[AM05] MnP-type NiSi in Pnma, (001) surface, 8.3 Å film (remark: doubtful: it includes the strain energy of another functional's geometry): surface energy = 2.28 J/m²
[Stillinger-Weber (force field)] zinc-blende CdS in F-43m, (110) surface, 16.5 Å film: surface energy = 0.92 J/m²
[MEAM (force field)] (10-10)-oriented rhombohedral CoPd surface in R-3m, #166, 3.9 Å slab: surface energy = 1.90 J/m²
[RPBE] (11-20)-oriented trigonal Ga3As2Sb surface in P3m1, #156, 8.3 Å slab: surface energy = 0.39 J/m²
[PET-OMat-S (machine-learned potential)] (100)-oriented tetragonal Ga2AlPAs2 surface in I-4m2, #119, 4.0 Å slab: surface energy = 0.53 J/m²
[GGA-PBE] (100)-oriented matlockite-type BaFI surface, 6.9 Å slab: surface energy = 0.39 J/m²
[SevenNet-l3i5 (machine-learned potential)] (100)-oriented orthorhombic MnP surface in Pnma, #62, 7.7 Å slab: surface energy = 2.34 J/m²
[WC] W2Mo3 in C2/m, (100) surface, 19.4 Å film (remark: doubtful: it includes the strain energy of another functional's geometry): surface energy = 3.29 J/m²
[r²SCAN] MnCu2 in P-3m1, (0001) surface, 6.2 Å film (remark: doubtful: it includes the strain energy of another functional's geometry): surface energy = 1.83 J/m²
[GGA-PBEsol] 2H-LiNbS2 in P63/mmc, (10-10) surface, 5.8 Å film: surface energy = 1.52 J/m²
[vdW-DF] (001)-oriented tetragonal Sr2AgO4 surface in I4/mmm, #139, 18.7 Å slab (remark: doubtful): surface energy = 0.82 J/m²
[PET-OMat-S (machine-learned potential)] (010)-oriented orthorhombic HfTiSi4 surface in Amm2, #38, 7.2 Å slab: surface energy = 1.84 J/m²
[rSCAN] LiFeP in P4/nmm, (100) surface, 9.1 Å film (remark: doubtful: it includes the strain energy of another functional's geometry): surface energy = 1.74 J/m²
[GGA-PBEsol] (001)-oriented orthorhombic HfNbN2 surface in Pmmn, #59, 15.8 Å slab: surface energy = 2.47 J/m²
[WC] (0001)-oriented D019 Mg3Cd surface, 10.2 Å slab (remark: doubtful: it includes the strain energy of another functional's geometry): surface energy = 0.67 J/m²
[GGA-PBEsol] (010)-oriented orthorhombic ZrCoH3 surface in Cmcm, #63, 5.1 Å slab: surface energy = 2.41 J/m²
[GGA-PBEsol] (110)-oriented fcc Co surface, 12.2 Å slab (remark: doubtful: it includes the strain energy of another functional's geometry): surface energy = 3.42 J/m² [measured: Co (Fm-3m): mean surface energy = 1.95 J/m² (solid at melting point)]
[r²SCAN] (110)-oriented cubic MnPd2Li surface in Fm-3m, #225, 6.4 Å slab (remark: doubtful: it includes the strain energy of another functional's geometry): surface energy = 1.35 J/m²
[PET-OMat-S (machine-learned potential)] (101)-oriented tetragonal Li2PdH4 surface in I4/mmm, #139, 11.0 Å slab: surface energy = 0.25 J/m²
[r²SCAN] (010)-oriented orthorhombic YbBiSb surface in Amm2, #38, 9.1 Å slab (remark: doubtful: it includes the strain energy of another functional's geometry): surface energy = 0.77 J/m²
[RPBE+D3] InAlPAs in R3m, (11-20) surface, 4.1 Å film (remark: doubtful: it includes the strain energy of another functional's geometry): surface energy = 0.58 J/m²
[GGA-PBEsol] (111)-oriented Nb surface, 3.8 Å slab: surface energy = 2.72 J/m² [measured: Nb (Im-3m): mean surface energy = 2.1 J/m² (high temperature, printed temperature unit doubtful)]
[rev-vdW-DF2] (10-10)-oriented hcp Pb surface in P6_3/mmc, #194, 12.0 Å slab: surface energy = 0.46 J/m² [measured: Pb (fcc, Fm-3m): mean surface energy = 0.6 J/m²]
[PET-OMat-S (machine-learned potential)] (010)-oriented marcasite-type RuAs2 surface in Pnnm, #58, 12.3 Å slab: surface energy = 1.21 J/m²
[GGA-PBE] (110)-oriented cubic HfCu surface in Pm-3m, #221, 4.5 Å slab (remark: doubtful: it includes the strain energy of another functional's geometry): surface energy = 1.83 J/m²
[GGA-PBE] (001)-oriented Au surface, 8.3 Å slab (remark: doubtful: it includes the strain energy of another functional's geometry): surface energy = 0.87 J/m² [measured: Au (Fm-3m): mean surface energy = 1.4 J/m² (solid-vapor)]
[LDA] (100)-oriented monoclinic GaPb2Sn2 surface in P2/c, #13, 18.3 Å slab (remark: doubtful: it includes the strain energy of another functional's geometry): surface energy = 0.54 J/m²
[PET-OMAD-S (machine-learned potential)] (010)-oriented orthorhombic Cd3SSeTe surface in Imm2, #44, 6.6 Å slab: surface energy = 0.33 J/m²
[GGA-PBE] L12 Ni3Fe in Pm-3m, (111) surface, 8.1 Å film (remark: doubtful: it includes the strain energy of another functional's geometry): surface energy = 1.98 J/m²
[GGA-PBEsol] (11-20)-oriented rhombohedral Sr2N surface in R-3m, #166, 9.5 Å slab: surface energy = 0.65 J/m²
[GGA-PBE] (101)-oriented tetragonal TlSe surface, 10.8 Å slab: surface energy = 0.26 J/m²
[PW91] low cristobalite (SiO2), (001) surface, 7.1 Å slab (remark: doubtful: it includes the strain energy of another functional's geometry): surface energy = 1.88 J/m² [measured: SiO2 (amorphous): mean surface energy = 0.27 J/m² (surface enthalpy)]